Computed values

hexagonal GaN, Fe-for-Ga substitution adjacent to a Mg-for-Ga substitution (FeGa–MgGa), charge 0, spin 2, about Cs symmetry, nucleus: Ga with 4 N at 1.94 to 1.96 Å, 3.21 Å from the atom with the most spin, mean of 2 alike; HSE06 (remark: the isotropic part lacks core polarization); ⁶⁹Ga principal hyperfine coupling constant (smallest in magnitude) 8.27 MHz; intermediate-magnitude principal value of the ⁶⁹Ga hyperfine tensor 9.18 MHz; largest-magnitude principal value of the ⁶⁹Ga hyperfine tensor 12.9 MHz